r2SCAN meta-GGA run on CoFe₂Mn(001) (I4/mmm) finished: surface energy = 2.48 J m-2